First-principles data

We ran DFT (LDA) on AuAgAl2 (space group P4/mmm) and found that its density of states within about 0.2 eV of the Fermi level is 0.281 states/eV per atom. When Sc2O (space group P6_3mc) is calculated with hybrid DFT (HSE06), the density of states within about 0.2 eV of the Fermi level is 0.673 states/eV per atom. When CuTi2Ge (space group P4/mmm) is calculated with HSE12s, the density of states within about 0.2 eV of the Fermi level is 0.661 states/eV per atom and the mean Fermi velocity is 3.341 10⁵ m/s. We ran DFT-PBEsol on Al4BP4Sb (space group R3m) (P = 3 GPa) and found that its density of states within about 0.2 eV of the Fermi level is 0.134 states/eV per atom. We ran DFT-PBEsol on TiTa3N2 (space group P3m1) and found that its density of states within about 0.2 eV of the Fermi level is 0.414 states/eV per atom, its shear modulus (Hill average) is 124.7 GPa, its Young's modulus (Hill average) is 323.3 GPa, its elastic constant C11 is 443.4 GPa, its elastic constant C12 is 142.9 GPa and its elastic constant C13 is 190.4 GPa. We ran DFT (r2SCAN) on Cd2ScGe (space group P4/mmm) (on the lattice of Mg2ScGe) and found that its density of states within about 0.2 eV of the Fermi level is 0.322 states/eV per atom, its Drude plasma energy (mean over directions) is 5.641 eV, its Drude plasma energy (in the basal plane) is 5.855 eV, its Drude plasma energy (along c) is 5.185 eV, its resistivity times mean free path, ρλ (mean over directions) is 14.05 10⁻¹⁶ Ω m² and its resistivity times mean free path, ρλ (in the basal plane) is 13.22 10⁻¹⁶ Ω m². When RuCuAl6 (space group Cmmm) is calculated with DFT (LDA), the density of states within about 0.2 eV of the Fermi level is 0.393 states/eV per atom. We ran DFT-PBEsol on RuAg2Br6 (space group Fm-3m) (remark: not the ground state) and found that its density of states within about 0.2 eV of the Fermi level is 0.546 states/eV per atom, its spin polarisation near the Fermi level is -36.77 % and its largest spin moment on one atom is 1.133 μB. We ran r2SCAN-L on AlTaC2 (space group P4/mmm) and found that its density of states within about 0.2 eV of the Fermi level is 0.210 states/eV per atom and its mean Fermi velocity is 5.076 10⁵ m/s. When PbCo2Fe (space group Fm-3m) is calculated with hybrid DFT (HSE06), the density of states within about 0.2 eV of the Fermi level is 0.385 states/eV per atom, the spin polarisation near the Fermi level is -42.70 %, the shear modulus (Hill average) is 55.96 GPa, the Young's modulus (Hill average) is 139.7 GPa, the elastic constant C11 is 150.6 GPa and the elastic constant C12 is 63.21 GPa. We ran hybrid DFT (HSE06) on PtAg2Cu4 (space group I4/mmm) and found that its density of states within about 0.2 eV of the Fermi level is 0.242 states/eV per atom. We ran hybrid DFT (HSE06) on Cu2As (space group Fm-3m) (in the unit cell of Rh2As) and found that its density of states within about 0.2 eV of the Fermi level is 0.322 states/eV per atom and its mean Fermi velocity is 9.687 10⁵ m/s. We ran HSEsol on GaHg3Sr (space group I4mm) (+1.5% [100] uniaxial strain) and found that its density of states within about 0.2 eV of the Fermi level is 0.368 states/eV per atom, its energy relative to the unstrained cell is 1.086 meV/atom and its uniaxial stress, positive in tension is 0.858 GPa. We ran hybrid DFT (HSE06) on CoTi2 (space group I4/mmm) (P = 4 GPa) and found that its density of states within about 0.2 eV of the Fermi level is 0.537 states/eV per atom, its spin polarisation near the Fermi level is 12.58 % and its largest spin moment on one atom is 1.616 μB. We ran DFT-PBEsol on AlYB (space group Cmcm) and found that its density of states within about 0.2 eV of the Fermi level is 0.511 states/eV per atom, its shear modulus (Hill average) is 57.75 GPa, its Young's modulus (Hill average) is 142.1 GPa, its Drude plasma energy (mean over directions) is 4.556 eV, its resistivity times mean free path, ρλ (mean over directions) is 12.78 10⁻¹⁶ Ω m² and its Poisson's ratio (Hill average) is 0.231. When gold (+1.5% [001] uniaxial strain) is calculated with HISS, the density of states within about 0.2 eV of the Fermi level is 0.222 states/eV per atom, the mean Fermi velocity is 17.28 10⁵ m/s, the energy relative to the unstrained cell is 0.743 meV/atom and the uniaxial stress, positive in tension is 0.622 GPa.